Calculations on the band of the umbrella of SiH3 bonded to Ge (2 modes per cell) at the reacting site after the step Si2H6(g) → SiH3* + SiH3* (at the two atoms of one dimer (bare Ge and bare Ge)) on Ge(001)-(2×1) surface terminated with hydrogen except at the reaction site (2.6 nm² cell) with PBEsol (remark: not checked against measurements; the product may have lower forms; rough, from few k-points) yield an IR intensity per cell summed over both in-plane directions of 340 km/mol.

With PBEsol, we obtain for the band of the O-H stretch of OH bonded to Si (2 modes per cell) at the reacting site before the step O-H* + Si(nPr)Cl3 → O-Si(nPr)Cl2* + HCl on (101) surface of α-cristobalite SiO₂ with 4.9 Q³ silanols/nm² (1.6 nm² cell) (remark: not checked against measurements) an out-of-plane IR intensity per cell of 3.4 km/mol.

Calculations on the band of the antisymmetric Si-N stretch of NH bonded to two Si (one mode per cell) at the reacting site after the step N-H* + Si(nPr)Cl3 → N-Si(nPr)Cl2* + HCl on β-Si₃N₄(0001) surface terminated with 6.0 NH₂ and 6.0 NH per nm² (1.5 nm² cell) with PBEsol (remark: not checked against measurements; the product may have lower forms; rough, from few k-points) yield an IR intensity per cell summed over both in-plane directions of 71 km/mol.

Calculations on the band of the N-C stretch of CH3 bonded to N (mixed with the rock of CH3 bonded to C; the lower in wavenumber of 2 such; 2 modes per cell) at the reacting site after the step Hf(NEtMe)4 → Hf(NEtMe)3* + NEtMe* on clean p(2×2)-reconstructed Si(100) surface with asymmetric dimers (1.2 nm² cell) with r2SCAN+rVV10 (remark: not checked against measurements; this method's intensities are noisy on Si and Ge, and weak ones by twofold or more; the product may have lower forms) yield an out-of-plane IR intensity per cell of 7.1 km/mol.

With PBEsol, we obtain for the band of the wag of H bonded to two Ga (mixed with the bend of GaH bonded to three N; one mode per cell) at the reacting site after the step H2(g) → H* + H* (at an adatom and the nearest rest atom (bare Ga and bare Ga)) on clean GaN(0001)-2×2 with Ga adatoms (1.0 nm² cell) (remark: not checked against measurements; the product may have lower forms; less sure, as it couples to atoms that were held) an out-of-plane IR intensity per cell of 0.0 km/mol.

With rev-vdW-DF2, we obtain for the band of the bend of OH bonded to two Hf (the 2nd highest in wavenumber of 5 such; one mode per cell) at the reacting site before the step O-H* + O-HfCl3* → (O)2HfCl2* + HCl (earlier: HfCl4 binds at O-H and loses Cl as HCl) on hydroxyl-terminated monoclinic HfO₂(-111) with 2.3 terminal and 2.3 bridged OH per nm² (1.3 nm² cell) (remark: not checked against measurements) an out-of-plane IR intensity per cell of 14 km/mol.

Calculations on the band of the P-P stretch of PH2 bonded to P (mixed with the motion of the slab's own bonds; one mode per cell) at the reacting site after the step PH3(g) + H* → PH2* + H2(g) (at a surface P atom; with one H on each dimer) on H-covered In0.5Ga0.5P(001)-2×2 (1.3 nm² cell) with PBEsol (remark: not checked against measurements; the product may have lower forms; rough, from few k-points) yield an IR intensity per cell summed over both in-plane directions of 2.3 km/mol.

Calculations on the band of the symmetric N-H stretch of NH2 bonded to two Mo (one mode per cell) at the reacting site after the step NH3 → NH2* + H* (NH3 dissociates at a bond to H) on bare Mo(110) surface (1.1 nm² cell) with rev-vdW-DF2 (remark: not checked against measurements; the product may have lower forms) yield an out-of-plane IR intensity per cell of 1.0 km/mol.

Calculations on the band of the Si-H stretch of SiH3 bonded to Si (one mode per cell) at the reacting site after the step SiH4(g) → SiH3* + H* (at the two atoms of one dimer (bare Si and bare Si)) on clean Si0.25Ge0.75(001)-2×1 (2.5 nm² cell) with PBEsol (remark: not checked against measurements; the product may have lower forms) yield an out-of-plane IR intensity per cell of 11 km/mol.

With rev-vdW-DF2, we obtain for the band of the Zn-O stretch of OH2 bonded to Zn (mixed with the skeletal bend at Zn bonded to four O; 4 modes per cell) on hydroxylated wurtzite ZnO(10-10) surface with 3.0 terminal OH, 3.0 bridging OH and 3.0 adsorbed H₂O per nm² (1.3 nm² cell) (remark: not checked against measurements) an out-of-plane IR intensity per cell of 23 km/mol.

With PBEsol, we obtain for the band of the antisymmetric deformation of SiH3 bonded to C (the lower in wavenumber of 2 such; one mode per cell) at the reacting site after the step SiH4(g) → SiH3* + H* (at two bonded surface atoms (bare Si and bare C)) on otherwise H-passivated (11-20) surface of 4H-SiC (1.1 nm² cell) (remark: not checked against measurements; the product may have lower forms; rough, from few k-points) an IR intensity per cell summed over both in-plane directions of 34 km/mol.

Calculations on the band of the bend of CH bonded to two C and Ru (mixed with the bend of NH bonded to C and Ru; C-C stretch of CH bonded to two C and Ru; the 4th highest in wavenumber of 7 such; 3 modes per cell) at the reacting site after the step aniline → NHPh* + H* (aniline dissociates at a bond to H) on bare Ru(0001) surface (1.0 nm² cell) with r2SCAN+rVV10 (remark: not checked against measurements; the product may have lower forms) yield an out-of-plane IR intensity per cell of 1.6 km/mol.